Computed values

amorphous HfSiO4, reaction Si-O + CH3OH → Si-OCH3 + H-O of one molecule with one Si-O bond, at one 1.66 Å bond picked as typical, with the attacked Si bonded to 4 O, and the leaving O to 1 Si and 2 Hf at angles of 100° and 101° to the bond by transition-state theory on r2SCAN+rVV10 (remark: not checked against measurements; a learned potential made the glass; other bonds change too; the highest of 2 saddles; includes the molecule's move from another atom, where it may react more easily; a higher saddle may lie on the way; no tunnelling or back reaction) → log10 of the pre-exponential factor in s⁻¹ at 25 °C, including the zero-point contribution 14.5, log10 of the pre-exponential factor in s⁻¹ at 400 °C, including the zero-point contribution 13.6, log10 of the pre-exponential factor in s⁻¹ at 900 °C, including the zero-point contribution 13.3
vitreous La2Si2O7, reaction La-O + H2S → La-SH + H-O of one molecule with one La-O bond, at one 2.64 Å bond picked for a low transition state and for a low product, with the attacked La bonded to 9 O, and the leaving O to 3 La at angles of 95° and 138° to the bond by transition-state theory on r2SCAN+rVV10 (remark: not checked against measurements; a learned potential made the glass; other bonds change too; the attacked bond doesn't fully break; no tunnelling or back reaction) → log10 of the pre-exponential factor in s⁻¹ at 25 °C, including the zero-point contribution 12.9, log10 of the pre-exponential factor in s⁻¹ at 400 °C, including the zero-point contribution 12.9, log10 of the pre-exponential factor in s⁻¹ at 900 °C, including the zero-point contribution 12.9
amorphous SiOCN with 11 at.% H (Si40O40N18C10H14 model), reaction Si-C + HBr → Si-Br + H-C of one molecule with one Si-C bond, at one 2.03 Å bond picked for a low transition state, with the attacked Si bonded to 1 O, 1 N and 2 C, and the leaving C to 4 Si at angles of 99°, 115° and 116° to the bond by transition-state theory on r2SCAN+rVV10 (remark: not checked against measurements; the glass is a bond-switching model; the highest of 2 saddles; no tunnelling or back reaction) → log10 of the pre-exponential factor in s⁻¹ at 25 °C, including the zero-point contribution 13.3, log₁₀ k (k in s⁻¹, from the reactant complex, 400 °C) 3.2, log10 of the number of reactions per bond per second at 400 °C when equilibrated with the gas at 1 bar 0.0, log10 of the pre-exponential factor in s⁻¹ at 400 °C, including the zero-point contribution 12.8, log₁₀ k (k in s⁻¹, from the reactant complex, 900 °C) 7.1, log10 of the number of reactions per bond per second at 900 °C when equilibrated with the gas at 1 bar 2.5
carbon-bridged OSG (SiCOH) with bridging CH2:O = 1:3 (model Si32C16O48H32), reaction Si-O + H2S → Si-SH + H-O of one molecule with one Si-O bond, at one 1.64 Å bond picked for a low transition state, with the attacked Si bonded to 3 O and 1 C, and the leaving O to 2 Si at an angle of 135° to the bond by transition-state theory on r2SCAN+rVV10 (remark: not checked against measurements; the glass is a bond-switching model; rough, as the saddle's unstable mode wasn't resolved; no tunnelling or back reaction) → log10 of the pre-exponential factor in s⁻¹ at 900 °C, including the zero-point contribution 11.2
amorphous Si2N2O, reaction Si-N + H2S → Si-SH + H-N of one molecule with one Si-N bond, at one 1.75 Å bond picked as typical, with the attacked Si bonded to 1 O and 3 N, and the leaving N to 3 Si at angles of 87° and 134° to the bond by transition-state theory on r2SCAN+rVV10 (remark: not checked against measurements; a learned potential made the glass; the attacked bond doesn't fully break; no tunnelling or back reaction) → log10 of the pre-exponential factor in s⁻¹ at 900 °C, including the zero-point contribution 12.5
vitreous GeSe2, reaction Ge-Se + HF → Ge-F + H-Se of one molecule with one Ge-Se bond, at one 2.56 Å bond picked for a low transition state, with the attacked Ge bonded to 2 Se, and the leaving Se to 2 Ge at an angle of 111° to the bond by transition-state theory on r2SCAN+rVV10 (remark: not checked against measurements; a learned potential made the glass; other bonds change too; no tunnelling or back reaction) → log10 of the pre-exponential factor in s⁻¹ at 25 °C, including the zero-point contribution 12.6, log₁₀ k (k in s⁻¹, from the reactant complex, 400 °C) 8.8, log10 of the number of reactions per bond per second at 400 °C when equilibrated with the gas at 1 bar 2.8, log10 of the pre-exponential factor in s⁻¹ at 400 °C, including the zero-point contribution 12.5, log₁₀ k (k in s⁻¹, from the reactant complex, 900 °C) 10.3, log10 of the number of reactions per bond per second at 900 °C when equilibrated with the gas at 1 bar 4.1
non-crystalline SiC hydrogenated to 42 at.% H (cell formula Si40C44H60), reaction Si-Si + CH3OH → Si-OCH3 + H-Si of one molecule with one Si-Si bond, at one 2.47 Å bond picked as typical, with the attacked Si bonded to 3 C and 1 Si, and the leaving Si to 3 C and 1 Si at angles of 101°, 110° and 119° to the bond by transition-state theory on r2SCAN+rVV10 (remark: not checked against measurements; the glass is a bond-switching model; no tunnelling or back reaction) → log10 of the pre-exponential factor in s⁻¹ at 900 °C, including the zero-point contribution 13.1
hydrogenated amorphous silicon, with 10% H (modelled as H12Si108), reaction Si-Si + CH3OH → Si-OCH3 + H-Si of one molecule with one Si-Si bond, at one 2.38 Å bond picked as typical, with the attacked Si bonded to 4 Si, and the leaving Si to 4 Si at angles of 96°, 110° and 131° to the bond by transition-state theory on r2SCAN+rVV10 (remark: not checked against measurements; a learned potential made the glass; other bonds change too; the highest of 2 saddles; no tunnelling or back reaction) → log10 of the pre-exponential factor in s⁻¹ at 25 °C, including the zero-point contribution 15.1, log₁₀ k (k in s⁻¹, from the reactant complex, 400 °C) -8.8, log10 of the pre-exponential factor in s⁻¹ at 400 °C, including the zero-point contribution 13.4, log₁₀ k (k in s⁻¹, from the reactant complex, 900 °C) 0.2, log10 of the pre-exponential factor in s⁻¹ at 900 °C, including the zero-point contribution 12.9
Si52N56H16 model of Si-rich a-SiN:H with 13% hydrogen content, reaction Si-Si + HCl → Si-Cl + H-Si of one molecule with one Si-Si bond, at one 2.43 Å bond picked for a low transition state, with the attacked Si bonded to 1 H, 2 N and 1 Si, and the leaving Si to 3 N and 1 Si at angles of 91°, 98° and 145° to the bond by transition-state theory on r2SCAN+rVV10 (remark: not checked against measurements; the glass is a bond-switching model; no tunnelling or back reaction) → log10 of the pre-exponential factor in s⁻¹ at 900 °C, including the zero-point contribution 12.9
vitreous GeSe, reaction Ge-Ge + H2O → Ge-OH + H-Ge of one molecule with one Ge-Ge bond, at one 2.65 Å bond picked for a low transition state, with the attacked Ge bonded to 2 Se and 2 Ge, and the leaving Ge to 2 Se and 2 Ge at angles of 99°, 108° and 140° to the bond by transition-state theory on r2SCAN+rVV10 (remark: not checked against measurements; a learned potential made the glass; the highest of 2 saddles; no tunnelling or back reaction) → log10 of the pre-exponential factor in s⁻¹ at 900 °C, including the zero-point contribution 12.4